Simulation summary

NBrCl (P-1)
functional: rVV10
bulk modulus: 9 GPa

YCuAl5 (P4/mmm)
functional: SevenNet-l3i5 (machine-learned potential)
bulk modulus: 84 GPa

In₃GaAsSb₃ (R3m, no. 160)
functional: MACE-MPA-0 (machine-learned potential)
bulk modulus: 45 GPa

Pd₈NiPt (Cmmm, no. 65)
functional: PET-OMat-S (machine-learned potential)
bulk modulus: 167 GPa

Hf₂Zr₃In (P4/mmm, no. 123)
functional: PET-OMat-S (machine-learned potential)
bulk modulus: 84 GPa

Li3ScAs2 (P-3m1)
functional: PET-OMat-S (machine-learned potential)
bulk modulus: 56 GPa

Mg3Pd2Ag3 (P-62m)
functional: SevenNet-0 (machine-learned potential)
bulk modulus: 75 GPa

HfNb₃C₂P₂ (P3m1, no. 156)
functional: PET-MAD-S 1.6 (machine-learned potential)
bulk modulus: 198 GPa

Te₂As₂S (R3̄m, no. 166)
functional: rVV10
bulk modulus: 38 GPa

MoB₃ (R3̄m, no. 166)
functional: PBEsol
bulk modulus: 283 GPa

Fe₂Mn₃Ni (C2/m, no. 12)
functional: PET-OMat-S (machine-learned potential)
remark: not the ground state
bulk modulus: 121 GPa

HfSnS₄ (Pnc2, no. 30)
functional: PET-OMAD-S (machine-learned potential)
bulk modulus: 82 GPa